First-principles data

C15 TaCo₂ [Fd3̄m, #227] was studied in PBEsol, where its net magnetization equals 0.19 μB/atom.
YZn₄Ga₂ [Cmmm, #65] (at 5 GPa) was studied in HSE12s, where its V/N equals 16.6 Å^3/atom.
HfCuSn [P6₃/mmc, #194] was studied in LDA, where its V/N equals 17.3 Å^3/atom.
Within MACE-MPA-0 (machine-learned potential), FePdS₂ [P6̄m2, #187] is found to have a V/N of 15.3 Å^3/atom.